Computed values

crystal & case & theory & remark & theoretical mean energy of the majority-spin In s level in the gap above the valence band edge [eV] & theoretical minimum energy of the majority-spin In s impurity band in the band gap, measured from the valence-band edge [eV] & theoretical upper band edge of the in-gap In s level (majority spin) above the VB edge [eV] & filling of the majority-spin In s level in the gap [%] & fraction on the indium atom of the majority-spin In s level in the gap [%] \\
\hline
In-substituted CdTe (F-43m, 3.12% In occupancy on the Cd site, 4.5×10²⁰ cm⁻³) & periodic array of neutral dopants, at the undoped r2SCAN+rVV10 lattice, no spin-orbit coupling & TASK on r2SCAN geometries & not checked against measurements; its carriers are neither clearly free nor bound & 1.82 & 1.74 & 1.87 & 99 & 27 \\